First-principles data

wurtzite GaN (space group P63mc), interstitial O, charge -1, spin 1/2, about Cs symmetry
functional: DD-PBE0 on HSE06 geometries
remark: this charge is never the stable one
net spin magnetization summed over all Ga sites: 0.00 electrons
net spin magnetization summed over all N sites: 0.73 electrons
net spin magnetization summed over all O sites: 0.27 electrons

Ga1 In1 O4 Zn1 (space group No. 10), Sb_Ga center, spin-1/2 centre with charge +1 and pseudo-Cs symmetry, Ga/Zn row-ordered structure
functional: PBEsol on HSE06 geometries
remark: this charge is never the stable one
net spin magnetization summed over all Ga sites: 0.05 electrons
net spin magnetization summed over all In sites: 0.03 electrons
net spin magnetization summed over all O sites: 0.65 electrons
net spin magnetization summed over all Sb sites: 0.23 electrons
net spin magnetization summed over all Zn sites: 0.05 electrons

β-Ga2O3 (space group C2/m), N on O's site, charge 0, spin 1/2, on the O site with 3 Ga at a mean 1.87 Å, about Cs symmetry
functional: PBEsol on HSE06 geometries
net spin magnetization summed over all Ga sites: -0.01 electrons
net spin magnetization summed over all N sites: 0.80 electrons
net spin magnetization summed over all O sites: 0.21 electrons